DFT results

Calculations on Li$_{2}$Mg$_{3}$NpS$_{6}$ [C2/m, monoclinic] with r2SCAN shifted to the HSE06 gap yield a refractive index in the long-wavelength limit of 2.28, an electronic dielectric constant of 5.22, an index of refraction at 589 nm of 2.39, an optical anisotropy Δn in the long-wavelength limit of 0.046, a birefringence (λ = 589 nm) of 0.058 and an Abbe value of 16.
Calculations on PbInClF$_{2}$ [P2$_{1}$/m, monoclinic] with r2SCAN+rVV10 shifted to the HSE06 gap yield a refractive index in the long-wavelength limit of 2.04, an electronic dielectric constant of 4.15, an index of refraction at 589 nm of 2.14, an optical anisotropy Δn in the long-wavelength limit of 0.038, a birefringence (λ = 589 nm) of 0.056 and an Abbe value of 13.
Calculations on C$_{14}$H$_{14}$Cl$_{2}$CuN$_{2}$O$_{2}$ [P$\bar{1}$, triclinic] with r2SCAN+rVV10 shifted to the HSE06 gap yield a refractive index in the long-wavelength limit of 1.75, an electronic dielectric constant of 3.05, an index of refraction at 589 nm of 1.78, an optical anisotropy Δn in the long-wavelength limit of 0.260, a birefringence (λ = 589 nm) of 0.277 and an Abbe value of 28.
Calculations on La8InAl7O24 [Pm-3m] with r2SCAN shifted to the HSE06 gap yield a refractive index in the long-wavelength limit of 2.05, an electronic dielectric constant of 4.19, an index of refraction at 589 nm of 2.08, an Abbe value of 40, an energy at which direct absorption first reaches 1 per micrometre of 5.50 eV and a calculated absorption onset relative to the band gap of 0.82 eV.